DFT-PBEsol predicts that LaCN₂Cl in P2₁/m has a formation energy of -1.34 eV per atom.

DFT-PBE predicts that CuAu-type NaBi has a formation energy of -0.30 eV per atom. When it is measured, the formation enthalpy is -15.6 kcal/mol, or -0.338 eV/atom (298 K).

PET-OMat-S (machine-learned potential) predicts that PbSb2Te4 in R-3m (remark: doubtful: it includes the strain energy of another functional's geometry) has a formation energy of -0.20 eV per atom.

MACE-MPA-0 (machine-learned potential) gives a 2D slab of iron phosphorus trisulfide (FePS₃) a formation energy of -0.24 eV per atom.

DFT-r2SCAN gives MnP-type tungsten phosphide (remark: doubtful: it includes the strain energy of another functional's geometry) a formation energy of -0.38 eV per atom.

DFT-PBE gives perovskite SrTaNO₂ a formation energy of -2.45 eV per atom.

MACE-MPA-0 (machine-learned potential) gives AlIn₃PAs₂Sb in Pm a formation energy of -0.25 eV per atom.

DFT-PBE gives cesium tetrabromozincate (Cs₂ZnBr₄) in Pnma a formation energy of -1.57 eV per atom.

revTPSS gives WMoO₆ in P2₁ (remark: doubtful: it includes the strain energy of another functional's geometry) a formation energy of -1.90 eV per atom.

DFT-PBE predicts that chalcopyrite BeSiAs₂ has a formation energy of -0.21 eV per atom.

MACE-MPA-0 (machine-learned potential) predicts that In₄PSb₃ in Cm has a formation energy of -0.12 eV per atom.

DFT (LDA) gives a 2D slab of 3R-niobium disulfide in R3m (1 layer) (remark: doubtful: it includes the strain energy of another functional's geometry) a formation energy of -1.18 eV per atom.